Calculated properties

BeCN₂ [Pmma, No. 51], neutral Be vacancy defect
functional: DFT (r2SCAN)
vacancy-induced change in total magnetic moment: 0.00 Bohr magnetons